PBEsol predicts that TiK2TeO6 (#225) has a Poisson's ratio (Hill average) of 0.214, a longitudinal speed of sound in a polycrystal of 8.146 km/s, a transverse speed of sound in a polycrystal of 4.915 km/s and an elastic Debye temperature of 707.6 K.

mTASK predicts that LiScRhAs (F-43m) (on the lattice of LiScRhSb) has a computed smallest direct gap of 0.301 eV.